Computed values

[HSE06 hybrid DFT] V_O near the a-Al2O3/a-SiO2 interface, 0.6 Å into the amorphous Al2O3 from interface 1, at a site bonded to 1 Al + 1 Si (remark: one site in one model; a metastable level; a lower structure may be missing; this method missed its lab check): Et − Ev (+2/+1), a-Al2O3 = 3.28 eV, CTL (+2/+1) depth below the a-Al2O3 CBM = 2.16 eV, Et − Ev (+2/+1), a-SiO2 = 3.80 eV, CTL (+2/+1) depth below the a-SiO2 CBM = 3.67 eV